Computed values

We ran r²SCAN+U on Cr4OF11 (C2, monoclinic) (evaluated at temperature T = 300 K) and found that its force from third-order IFCs as % of that from second-order IFCs at classical thermal displacements is 17, its percentage share of four-phonon interactions in the scattering of heat-conducting phonons is 6 and its 100 × κ_C/(κ_P + κ_C) is 6. We ran DFT-r2SCAN on Cs4Mg3H10 (Cmce, orthorhombic) (evaluated at temperature T = 300 K) and found that its force from third-order IFCs as % of that from second-order IFCs at classical thermal displacements is 22, its percentage share of four-phonon interactions in the scattering of heat-conducting phonons is 15 and its 100 × κ_C/(κ_P + κ_C) is 10.